Computed values

Crystal, System, Theory, Remark, Result
lateral Cl diffusion within the coincidence-lattice interface of Rh(111) on Ti-terminated TiN(111), "16:13 heterointerface supercell, azimuthal angle 13.9°, misfit strain of -0.4% and -0.4% accommodated in TiN", DFT-r2SCAN, this method missed its lab check; an idealized interface, activation energy for diffusion along [-101] (including any defect formation energy) 2.87 eV; activation energy for diffusion along [1-21] (including any defect formation energy) 2.87 eV; change in diffusion activation energy from bulk to boundary (direction of lowest activation energy) 0.14 eV; activation energy of the triple product sδD_gb minus that of bulk diffusion (easiest direction) -0.84 eV
O diffusion along the Σ19 (116)[1-10] symmetric tilt grain boundary in bcc W, -, RPBE, the same calculation in r2SCAN missed its lab check, activation energy for diffusion along [1-10] (including any defect formation energy) 0.95 eV; activation energy for diffusion along [33-1] (including any defect formation energy) 3.21 eV; change in diffusion activation energy from bulk to boundary (direction of lowest activation energy) 0.75 eV; activation energy of the triple product sδD_gb minus that of bulk diffusion (easiest direction) -2.58 eV
Fe diffusion in bulk Cu, -, RPBE, the same calculation in r2SCAN missed its lab check, "Arrhenius activation energy for diffusion, including any point-defect formation term 1.76 eV"
interphase-boundary diffusion of Al along coincidence-matched Rh(111)/O-terminated α-quartz SiO2(0001), "13:4 heterointerface supercell, azimuthal angle 13.9°, misfit strain of -1.5% and -1.5% accommodated in SiO2", RPBE, "the same calculation in r2SCAN missed its lab check; an idealized interface; metastable, as the host can rebuild around the defect", activation energy for diffusion along [-101] (including any defect formation energy) 2.57 eV; activation energy for diffusion along [1-21] (including any defect formation energy) 2.57 eV; change in diffusion activation energy from bulk to boundary (direction of lowest activation energy) -0.64 eV; activation energy of the triple product sδD_gb minus that of bulk diffusion (easiest direction) -3.20 eV
gold diffusion along the Σ11 (113)[1-10] symmetric tilt grain boundary in face-centered cubic iridium, -, DFT-r2SCAN, this method missed its lab check, activation energy for diffusion along [1-10] (including any defect formation energy) 2.71 eV; activation energy for diffusion along [33-2] (including any defect formation energy) 3.69 eV; change in diffusion activation energy from bulk to boundary (direction of lowest activation energy) -1.25 eV; activation energy of the triple product sδD_gb minus that of bulk diffusion (easiest direction) -1.68 eV
P migration along the Σ5 (310)[001] symmetric tilt grain boundary in fcc Rh, -, RPBE, the same calculation in r2SCAN missed its lab check, activation energy for diffusion along [001] (including any defect formation energy) 1.30 eV; activation energy for diffusion along [1-30] (including any defect formation energy) 1.50 eV; change in diffusion activation energy from bulk to boundary (direction of lowest activation energy) -0.59 eV; activation energy of the triple product sδD_gb minus that of bulk diffusion (easiest direction) -2.33 eV
Si diffusion along the Σ3(111)[1-10] symmetric tilt GB in bcc Mo, -, RPBE, the same calculation in r2SCAN missed its lab check, activation energy for diffusion along [1-10] (including any defect formation energy) 1.81 eV; activation energy for diffusion along [11-2] (including any defect formation energy) 1.81 eV; change in diffusion activation energy from bulk to boundary (direction of lowest activation energy) -1.98 eV; activation energy of the triple product sδD_gb minus that of bulk diffusion (easiest direction) -2.84 eV
W self-diffusion along the coincidence interface of W(001) with TiN(001), "8:9 heterointerface supercell, azimuthal angle 45°, misfit strain of -0.2% and -0.2% accommodated in TiN", RPBE, the same calculation in r2SCAN missed its lab check; an idealized interface, activation energy for diffusion along [010] (including any defect formation energy) 3.04 eV; activation energy for diffusion along [-100] (including any defect formation energy) 3.04 eV
Ta diffusion along the coincidence-site-lattice interface between Mo(110) and Ti-terminated TiN(111), "14:13 heterointerface supercell, azimuthal angle 0.8°, misfit strain of 0.2% and -2.7% accommodated in TiN", RPBE, the same calculation in r2SCAN missed its lab check; an idealized interface, activation energy for diffusion along [-111] (including any defect formation energy) 4.06 eV; activation energy for diffusion along [1-12] (including any defect formation energy) 4.06 eV; change in diffusion activation energy from bulk to boundary (direction of lowest activation energy) 0.03 eV; activation energy of the triple product sδD_gb minus that of bulk diffusion (easiest direction) 0.12 eV
Zn diffusion along the symmetric tilt grain boundary of hcp Ru with boundary plane (10-13) and tilt axis [1-210], -, DFT-PBEsol, the same calculation in r2SCAN missed its lab check, activation energy for diffusion along [1-210] (including any defect formation energy) 3.30 eV; activation energy for diffusion along [30-3-2] (including any defect formation energy) 5.18 eV; change in diffusion activation energy from bulk to boundary (direction of lowest activation energy) -1.69 eV; activation energy of the triple product sδD_gb minus that of bulk diffusion (easiest direction) -2.36 eV
Sb diffusion along the coincidence-site-lattice interface between Ru(0001) and Ti-terminated TiN(111), "16:13 heterointerface supercell, azimuthal angle 13.9°, misfit strain of 0.3% and 0.3% accommodated in TiN", DFT-r2SCAN, this method missed its lab check; an idealized interface, activation energy for diffusion along [2-1-10] (including any defect formation energy) 3.74 eV; activation energy for diffusion along [01-10] (including any defect formation energy) 3.74 eV; change in diffusion activation energy from bulk to boundary (direction of lowest activation energy) -0.99 eV; activation energy of the triple product sδD_gb minus that of bulk diffusion (easiest direction) -1.86 eV
S diffusion along the Σ11 (113)[1-10] symmetric tilt grain boundary in fcc Au, -, DFT-r2SCAN, this method missed its lab check, activation energy for diffusion along [1-10] (including any defect formation energy) 0.60 eV; activation energy for diffusion along [33-2] (including any defect formation energy) 0.69 eV; change in diffusion activation energy from bulk to boundary (direction of lowest activation energy) 0.02 eV; activation energy of the triple product sδD_gb minus that of bulk diffusion (easiest direction) -0.28 eV
Cl migration along the Σ5 (310)[001] symmetric tilt grain boundary in fcc Ag, -, RPBE, the same calculation in r2SCAN missed its lab check, activation energy for diffusion along [001] (including any defect formation energy) 0.61 eV; activation energy for diffusion along [1-30] (including any defect formation energy) 0.80 eV; change in diffusion activation energy from bulk to boundary (direction of lowest activation energy) -0.31 eV; activation energy of the triple product sδD_gb minus that of bulk diffusion (easiest direction) -0.93 eV